reaction Sc(Me-amd)2* → Sc(Me-amd)* + Me-amd* on Sc/Si-terminated ScSi(010) (axes c < a < b), Me-amd: N,N'-dimethylacetamidinate
functional: optB88-vdW//rev-vdW-DF2
remark: the same calculation in rev-vdW-DF2 missed its lab check; the saddle has no imaginary mode on a rigid slab; the barrier may be too low, as DFT didn't follow the whole path; the saddle is mainly another motion than the bond's breaking
transition-state energy relative to the adsorbed reactant: 2.53 eV

wet-etch step in which aqueous H3O⁺ breaks the Si-Br bond of Si(SiH3)3-Br (a model cluster for silicon previously etched with a halogen) by acid hydrolysis, no further explicit waters, etchant at 1 mol/L, direct path with no adduct
functional: PBE0-D3(BJ)/SMD//B3LYP-D4
remark: this method missed its lab check; with so few waters the separated reactants lie too high, so the etchant seems too reactive
Gibbs free energy of the reactant complex relative to the separated reactants at 25 °C: 25.1 kJ mol⁻¹
ΔG‡ relative to separated reactants (Si-O forming, Si-Br breaking, H transfer, 25 °C): 195.8 kJ mol⁻¹
Gibbs free energy of the product complex relative to the separated reactants at 25 °C: 79.1 kJ mol⁻¹

alpha-aluminium oxide, Ge–Si complex (Ge(Al)–Si(Al)), most favourable atomic arrangement for each defect charge
functional: HSE06
remark: not checked against measurements
CTL (0/-2) referenced to the valence band edge, cell volume changed hydrostatically by -1.5%: 6.863 eV
CTL (0/-2) referenced to the valence band edge, cell volume changed hydrostatically by +1.5%: 6.491 eV
Fermi level above EV at which the stable charge state changes between 0 and -2, with -2% biaxial strain in the (001) plane: 7.026 eV
Fermi level above EV at which the stable charge state changes between 0 and -2, with +2% biaxial strain in the (001) plane: 6.114 eV
Fermi level above EV at which the stable charge state changes between 0 and -2, for the lowest-energy defect orientation at -1% strain under uniaxial stress along [100]: 6.737 eV
Fermi level above EV at which the stable charge state changes between 0 and -2, for the lowest-energy defect orientation at +1% strain under uniaxial stress along [100]: 6.579 eV

gallium(III) arsenide, Mg–Si complex (Mg(Ga)–Si(Ga)), charge 0, Cs symmetry, atom: the defect's Mg, with 4 As as neighbours
functional: r2SCAN
Einstein frequency along the stiffest axis (all other atoms fixed): 303 1/cm
Einstein wavenumber along the intermediate principal axis (all other atoms fixed): 298 1/cm
Einstein wavenumber along the softest principal axis (all other atoms fixed): 285 1/cm